Calculated properties

| Formula | Space group | System | Method | Remark | Result |
|---|---|---|---|---|---|
| β-SrSi2 | I41/amd | - | r²SCAN, for the best-conducting or the mean polarisation | - | energy of the first plasmon for the polarisation of highest conductivity or averaged over polarisations 13.89 eV |
| Na5 O12 P3 Si1 | No. 155 | - | r2SCAN | without LO-TO splitting | maximum zone-center phonon frequency (no LO-TO splitting) 1175 cm⁻¹ |
| LuMgAl intermetallic | No. 189 | - | r2SCAN | - | energy width of the hyperbolic regime 0.00 eV; CIE 1976 a,b chroma 3; lightness L* 85; color coordinate a* -1; colour coordinate b* 3; minimum ħω_p over polarizations 2.23 eV |
| B2 C1 Ru2 U1 | No. 139 | - | r2SCAN | - | atomic volume 12.3 Å3/atom |
| ScIn₈ intermetallic | No. 139 | - | r2SCAN | - | magnetization M 0.00 μB/atom |
| barium gold indium oxide (Ba₂AuInO₅) | No. 123 | - | r²SCAN+rVV10 | - | crystallographic density D_x 7.85 g cm⁻³; signed distance to the hull of all other phases (positive above) -17 meV/atom; E_coh 4.84 eV/atom |
| Li₃Hg intermetallic | No. 194 | wavelength: 300, thickness: 10 | PBE | - | CIE 1976 a,b chroma 2; flat-surface solar absorptance 14 %; light transmittance τ_v for a 10-nm-thick layer 46 %; energy width of the hyperbolic regime 0.00 eV |
| thallium lead sulfide (TlPb₆S₇) | No. 148 | - | anisotropic Eliashberg theory in PBEsol | - | anisotropic Eliashberg T_c 3.3 K |
| BaPt2In2 | I4/mmm | - | r²SCAN+rVV10 | - | heat of formation -0.77 eV/atom |
| strontium hafnium titanium oxide (Sr₂HfTiO₆) | No. 14 | - | r2SCAN | without LO-TO splitting | maximum zone-center phonon frequency (no LO-TO splitting) 827 cm⁻¹ |
| CaZn₂Ga₂ intermetallic | No. 139 | - | PBEsol | - | magnetization M 0.00 μB/atom |
| palladium gallium silicide (Pd₂GaSi) | No. 225 | - | linear response in PBEsol | - | EPC constant λ 0.81 |